Calculations on Zn2SnSiO6 [R3] with r²SCAN+D3(BJ) yield a heat of formation of -2.05 eV atom⁻¹.

Calculations on Al1 In1 O3 [R32, #155] with PBEsol yield a heat of formation of -2.30 eV atom⁻¹.

With PBEsol, we obtain for Ge7 Si1 [Amm2, #38] a heat of formation of 0.01 eV atom⁻¹.

With PBE, we obtain for In6AlP7 [R3m] a heat of formation of -0.27 eV atom⁻¹.

Calculations on Cr1 Cs2 F10 V1 [Pmc2₁, #26] with PBE+U yield a heat of formation of -3.04 eV atom⁻¹.

Calculations on TaWCN [P3m1] with SCAN (remark: doubtful: it includes the strain energy of another functional's geometry) yield a heat of formation of -0.62 eV atom⁻¹.

With RPBE, we obtain for Ag1 Al5 Te8 [F4̄3m, #216] a heat of formation of -0.38 eV atom⁻¹.

Calculations on S3 Ta1 Te1 Zr1 [P3m1, #156] with PBE+D3(BJ) yield a heat of formation of -1.10 eV atom⁻¹.

Calculations on Li1 O6 Sc1 Zr2 [I4̄2m, #121] with PBEsol yield a heat of formation of -3.10 eV atom⁻¹.

With SevenNet-0 (machine-learned potential), we obtain for Hf3 O8 Zr1 [P1, #1] a heat of formation of -3.54 eV atom⁻¹.

Calculations on NbSiC2 [P-4m2] with PBE yield a heat of formation of 0.21 eV atom⁻¹.

With SevenNet-l3i5 (machine-learned potential), we obtain for NbWS4 [P-6m2] (remark: doubtful: it includes the strain energy of another functional's geometry) a heat of formation of -0.90 eV atom⁻¹.

With rev-vdW-DF2, we obtain for Mo1 Se1 Te1 [P3m1, #156] (P3m1 atomic arrangement with 14% mixed pairs) a heat of formation of -0.42 eV atom⁻¹.

Calculations on B20 RuGe with PET-OMat-S (machine-learned potential) yield a heat of formation of -0.25 eV atom⁻¹.

With SevenNet-0 (machine-learned potential), we obtain for Sr2HfZrO6 [I4/m] a heat of formation of -3.35 eV atom⁻¹.

Calculations on Cu1 Ni2 Ru1 [P6̄m2, #187] with PET-OMat-S (machine-learned potential) yield a heat of formation of 0.11 eV atom⁻¹.

With MACE-MPA-0 (machine-learned potential), we obtain for Al1 As4 Ga3 In1 Sb1 [Cm, #8] a heat of formation of -0.29 eV atom⁻¹.

With LDA, we obtain for PbSrHfTiO6 [F-43m] a heat of formation of -3.15 eV atom⁻¹.

With r²SCAN+rVV10, we obtain for Mo1 O6 Se1 [Pmn2₁, #31] (remark: doubtful: it includes the strain energy of another functional's geometry) a heat of formation of -1.11 eV atom⁻¹.

With PBE+D3(BJ), we obtain for TaReS2Se2 [P3m1] a heat of formation of -0.63 eV atom⁻¹.

With PET-OMat-S (machine-learned potential), we obtain for C1 Hf2 N3 W2 [P6̄m2, #187] a heat of formation of -0.72 eV atom⁻¹.

Calculations on beta-tin(IV) nitride [P6₃/m, #176] with MACE-MPA-0+D3(BJ) (machine-learned potential) yield a heat of formation of 0.15 eV atom⁻¹.

With MACE-MPA-0+D3(BJ) (machine-learned potential), we obtain for O6 Pb1 Sr1 Zr2 [P4/mmm, #123] a heat of formation of -3.01 eV atom⁻¹.

With vdW-DF-C09, we obtain for Mg1 Pb1 S2 [P6̄m2, #187] (remark: doubtful: it includes the strain energy of another functional's geometry) a heat of formation of -0.81 eV atom⁻¹.